[r2SCAN+rVV10 with HSE06 band edges] FeF₂(101) (P4₂/mnm)/SiS₂(100) (Ibam) interface: valence band offset Ev(FeF₂) − Ev(SiS₂) = 1.71 eV, conduction band offset Ec(FeF₂) − Ec(SiS₂) = 1.54 eV